1. non-crystalline SiO₂ carrying 4.1 OH per nm² of surface, F atom (bonded to Si; accepting an H bond from O) of intact adsorbed SiF2, θ = 0.69 nm⁻²: PBEsol ΔSCF on r2SCAN+rVV10 geometries (remark: not checked against measurements; one small patch, and a learned potential made the glass; the surface is metastable, as it has a lower form; at best metastable, as a reacted form is lower) F 1s binding energy shift relative to F bonded to Si in gas-phase SiF₂ -1.84 eV
2. non-crystalline HfO₂ carrying 6.7 OH per nm² of surface, F atom (bonded to W; accepting an H bond from O; one of 4 alike) of intact adsorbed WF6, θ = 0.84 nm⁻²: r2SCAN ΔSCF on r2SCAN+rVV10 geometries (remark: not checked against measurements; one small patch, and a learned potential made the glass; partly dissociated, with a bond stretched by over 18%; a bond of the surface opens) F 1s binding energy shift relative to F bonded to W in gas-phase WF₆ -3.74 eV, F 1s CLS in the initial-state approximation, relative to F bonded to W in isolated WF₆ molecules -2.65 eV, screening term in ΔE_B(F 1s) relative to W-bound F in WF₆(g) -1.09 eV
3. non-crystalline Al₂O₃ carrying 7.2 OH per nm² of surface, F atom (in a molecule with no bond to the surface; bonded to S; F-S 1.55 Å; one of 2 alike) of intact adsorbed SF4, θ = 0.90 nm⁻²: r2SCAN ΔSCF on r2SCAN+rVV10 geometries (remark: not checked against measurements; one small patch, and a learned potential made the glass; the surface is metastable, as it has a lower form; partly dissociated, with a bond stretched by over 18%; at best metastable, as a reacted form is lower; less sure, as electrons probably drifted into a level that the hole pulls down) F 1s BE relative to that of F bound to S in SF₄ vapor (1.56 Å from the adjacent heavy atom) -0.45 eV, final-state (screening) part of the F 1s shift (relative to F bonded to S in gaseous SF4, 1.56 Å from its heavy neighbour) -1.38 eV